DFT results

[DFT-PBEsol] PtTa (P4/mmm, No. 123), (110) facet, 17.8-Å-thick slab: work function = 4.6 eV
[PET-OMAD-S (machine-learned potential)] Ga₂AgSc₈ (C2/m, No. 12): lowest optical phonon at the zone centre (negative if imaginary) = 28.20 cm⁻¹